Simulation summary

zinc-blende GaAs (space group F-43m), Se on As's site next to a vacancy of Ga, charge -1, spin 1/2, about Cs symmetry, nucleus: As with 3 Ga at 2.43 to 2.47 Å, with the most spin, mean of 2 alike by r²SCAN on HSE06 geometries (remark: probably depends on the cell's size; the isotropic part lacks core polarization; in a test radical the isotropic part was over 25% off the all-electron value) -> isotropic ⁷⁵As hyperfine coupling a 347 MHz, axial ⁷⁵As hyperfine coupling b (A∥ = a + 2b) 80.2 MHz
cubic InP (space group F-43m), As dopant on an In site (AsIn), charge +1, spin 1/2, about Td symmetry, nucleus: As with 4 P at 2.45 to 2.47 Å, part of the defect, 2.45 Å from the atom with the most spin by DD-PBE0 on HSE06 geometries (remark: the isotropic part lacks core polarization) -> isotropic ⁷⁵As hyperfine coupling a 2933 MHz, axial ⁷⁵As hyperfine coupling b (A∥ = a + 2b) 0.00 MHz